Computed values

HSE predicts that a S atom occupying an O lattice site paired with interstitial O in low quartz (silica) (charge -1, spin 1/2, about C1 symmetry, nucleus: O with 2 Si at 1.61 to 1.62 Å, 2.8 Å from the atom with the most spin) (remark: this charge is never the stable one) has a net p spin on the atom (in its PAW sphere) of 0.010 electrons.
r2SCAN-D4/SMD//B3LYP-D4 predicts that Si-O bond breaking by HF2⁻(aq) in SiO2 modeled as a SiF3-OSi(OH)3 cluster (A-type (associative) path, +1 explicit H2O, 1 M etchant) (remark: this method missed its lab check; with so few waters the separated reactants lie too high, so the etchant seems too reactive) has a Gibbs energy of the reactant complex relative to the separated reactants (25 °C) of -6.6 kJ/mol, a Gibbs energy of the first transition state relative to the separated reactants (Si-F forms, 25 °C) of -1.8 kJ/mol, a Gibbs energy of the first intermediate relative to the separated reactants (adduct, 25 °C) of -33.9 kJ/mol, a Gibbs energy of the second transition state relative to the separated reactants (Si-F forms and H transfer, 25 °C) of -4.5 kJ/mol, a Gibbs energy of the second intermediate relative to the separated reactants (adduct, 25 °C) of -16.8 kJ/mol and a Gibbs energy of the third transition state relative to the separated reactants (H transfer, 25 °C) of 0.1 kJ/mol.
GGA-PBEsol predicts that diffusion of chlorine along the Σ3 (112)[1-10] symmetrical tilt grain boundary in body-centered cubic tungsten (remark: the same calculation in r2SCAN missed its lab check; metastable, as the host can rebuild around the defect) has an activation energy including any defect formation (along [1-10]) of 3.40 eV and an activation energy including any defect formation (along [11-1]) of 3.31 eV.
rev-vdW-DF2 predicts that Al(C2H5)2(dmap) adsorbed on Al-terminated Ni2Al3(10-11) (dmap: 1-dimethylamino-2-propoxide) has a zero-point energy change on adsorption of -0.01 eV, a net Bader charge on the adsorbate of -0.67 e, a work function change on adsorption (one adsorbate per 1.93 nm²) of -0.54 eV and a highest harmonic wavenumber of the adsorbate of 3028 cm-1.
rev-vdW-DF2 gives the band of the Al-O stretch of OH bonded to two Al (4 modes per cell) at the reacting site after the step O-H* + MoOCl4 → O-MoOCl3* + HCl on hydroxylated α-Al2O3(0001), with 15.3 bridging OH per nm² (1.4 nm² cell) (remark: such values missed their lab check in r2SCAN+rVV10; the product may have lower forms; less sure, as it couples to atoms that were held) a harmonic wavenumber (intensity-weighted mean) of 674 cm-1.
harmonic transition-state theory on optB88-vdW//rev-vdW-DF2 gives the AlH(N(CH3)2)2* → AlH(N(CH3)2)* + N(CH3)2* step on RuAl(110) (Al/Ru termination) (remark: the same calculation in rev-vdW-DF2 missed its lab check on barriers) a log10 of the forward rate constant in s⁻¹ (200 °C) of 7.3, a log10 of the forward rate constant in s⁻¹ (300 °C) of 8.6, a log10 of the forward rate constant in s⁻¹ (400 °C) of 9.4, a log10 of the backward rate constant in s⁻¹ (300 °C, per site at unit coverages) of 10.4 and a log10 of the reaction probability per collision from the gas (300 °C) of 0.0.
r2SCAN+rVV10//rev-vdW-DF2 gives Al(CH3)2Cl adsorbed on Al/Ni-terminated NiAl(110) precovered with 7.5 CH3 per nm² (0.94 nm² cell) (remark: the same calculation in rev-vdW-DF2 missed its lab check on clean surfaces; an adsorbed state may be short-lived; the layer has a lower arrangement that the search missed) an adsorption energy (negative if bound) of -0.60 eV.
r²SCAN gives In on a lattice site paired with interstitial O in diamond cubic silicon in Fd-3m (total magnetic moment 1 μB for q = 0 and 0 μB for q = -1) (remark: the pair isn't bound at some charges; one vibration describes it poorly; from an extrapolated curve; such barriers missed their lab check, and real ones can be far lower) a classical capture barrier from the configuration-coordinate curves (electron capture at charge 0) of 2.23 eV, a Marcus capture barrier (electron capture at charge 0) of 0.14 eV, a classical capture barrier from the configuration-coordinate curves (hole capture at charge -1) of 0.00 eV and a Marcus capture barrier (hole capture at charge -1) of 0.00 eV.
rev-vdW-DF2 gives CH3 adsorbed on Ru(0001) precovered with 1.9 (Cp) per nm² (1.59 nm² cell) (remark: this method missed its lab check on clean surfaces) an adsorption energy (negative if bound) of -2.32 eV.
r²SCAN gives trinickel silicide in Pm-3m (L1_2 structure, uniaxial tension along [111], all other stress components relaxed) (remark: not checked against measurements; approximate; only a few wavevectors were tested) a true stress at the first instability (by a soft phonon) of 22.3 GPa and an engineering tensile strain at the first instability of 7.8 %.
r2SCAN on HSE06 geometries predicts that Mn on Ga's site next to Sn on Ga's site in wurtzite GaN in P63mc (charge +1, spin 2, about C1 symmetry, nucleus: Ga with 4 N at 1.92 to 1.96 Å, 3.26 Å from the atom with the most spin) (remark: the isotropic part lacks core polarization; in a test radical the isotropic part was over 25% off the all-electron value) has an isotropic ⁶⁹Ga hyperfine coupling a of 21.5 MHz and an axial ⁶⁹Ga hyperfine coupling b (A∥ = a + 2b) of 1.19 MHz.
r2SCAN ΔSCF on r2SCAN+rVV10 geometries predicts that a Si atom (bonded to O and 3 C) of intact adsorbed SiMe3(OH) on bare, unpassivated NiSi(010) (space group No. 62, Pnma setting, b shortest) (adsorption density 0.89 nm⁻²) (remark: its lab check passed, but had no case like this; the thin slab distorts; the surface is metastable, as it has a lower form; the hole is probably overscreened in this small cell) has a core-level Si 2p3/2 binding energy (from the Fermi level, calibrated to one measured line) of 102.02 eV, a core-level Si 2p3/2 binding-energy shift (relative to the substrate's own line) of 2.46 eV and a final-state (screening) part of the Si 2p3/2 shift (relative to the substrate's own line) of 2.01 eV.